DFT results

(101)-oriented α-cristobalite SiO₂ with single ≡Si–OH groups at a surface concentration of 4.9 nm⁻², reaction O-H* + MoCl5 → O-MoCl4* + HCl, 1.63 nm² cell, gas at 10 Pa by transition-state theory on r²SCAN+rVV10 (remark: this method missed its lab check on sticking probabilities; a higher saddle may lie on the way; includes a surface proton's move) => Arrhenius Ea of the reaction from the adsorbed state at 250 °C 0.00 eV, log10 A (s⁻¹), reaction from the adsorbed state, 250 °C 12.7, log10[k(250 °C)/s⁻¹] for the adsorbed precursor state reacting 12.7